Crystal & Symmetry & Theory & Shear modulus [GPa] & Young's modulus [GPa] \\
\hline
La₂Ir₂Cu & #71 & r²SCAN & 24 & 66 \\
Cu₂CoSiO₅ & #12 & r2SCAN+U & 44 & 118 \\